| Formula | Symmetry | Case | Method | Remark | Result | observed |
|---|---|---|---|---|---|---|
| SrB₆ (strontium boride) | Pm3̄m | (110) surface, 14.8 Å slab | SCAN | - | work function 4.9 eV | SrB6 (Pm-3m): work function 2.67 eV (Richardson constant 0.14 A/cm2K2) |
| Sb4SeS5 | - | sheet | GGA-PBEsol | doubtful | electron affinity 4.9 eV | - |
| Si₂CGe | P4̄m2 | neutral C_Ge, supercell of 32 atoms | revPBE+D3(BJ) | - | density of states within about 0.4 eV of the Fermi level 0.152 states/eV per atom | - |
| Pt2Si | I4/mmm | Ge substituting for Si, 1 in 8 | GGA-PBEsol | - | lattice constant a 3.937 Å; lattice constant c 5.976 Å; mean distance from the doped site to its 8 nearest neighbours 2.514 Å; change in volume per atom 0.912 % | - |
| wurtzite beryllium telluride | - | Bi_Te, doped with 5.56% bismuth | GGA-PBEsol | - | calculated widest gap near the Fermi level 1.786 eV; calculated gap between filled and empty levels 0.000 eV | undoped BeTe (F-43m): band gap 2.8 eV (indirect) |
| ordered Mg₀.₅Zn₀.₅O | R3̄m | neutral Fᵢ, supercell of 28 atoms | DFT-LDA | - | net spin moment of the cell 1 μB; largest spin moment on one atom 0.397 μB | - |
| (110)-oriented PtNa₂H₆ surface | Fm3̄m | 5.1 Å slab | r²SCAN | - | surface energy 0.3 J/m² | - |
| PtNiSi2 | Pmc21 | (010) surface, 5.9 Å film | GGA-PBE | - | mean distance to the nearest neighbour 2.323 Å; distance between the film's outermost nuclei 4.596 Å; shortest distance between two atoms 2.299 Å | - |
| Al₃InC₃ | P6̄m2 | Tl_In, sublattice concentration 1/4 | DFT-LDA | - | density of states within about 0.4 eV of the Fermi level 0.255 states/eV per atom | - |
| L12 TiNi3 | Pm-3m | - | MACE-MPA-0 (machine-learned potential) | - | formation energy -0.5 eV per atom | TiNi3 (P63/mmc): formation enthalpy -140.16 kJ/mol (298 K) |
| Ca₂AsH | P4/mmm | - | optB88-vdW | - | calculated gap between filled and empty levels 0.148 eV | - |
| (010)-oriented HgCdMgTe₃ surface | Imm2 | 9.2 Å slab | PET-OMAD-S (machine-learned potential) | - | surface energy 0.2 J/m² | - |
| Hg₃Cd₃Se₂STe₃ | Cm | - | HSE | - | calculated band gap 0.2 eV | - |
| Li₂ZrF₆ (dilithium hexafluorozirconate) | P3̄1m | neutral V_Li, 27-atom cell, μ_i = μ_i(pure element) | GGA-PBEsol | - | formation energy 7.4 eV | - |
| TaP (tantalum monophosphide) | P6̄m2 | (112̄0) surface, 6.6 Å slab | GGA-PBEsol | - | surface energy 2.9 J/m² | - |
| Bi₂Sb₄Te₉ | P1 | neutral V_Bi (site 2 of 2), 30-atom cell, μ_i = μ_i(pure element) | PBE+D3(BJ) | - | formation energy 1.9 eV | - |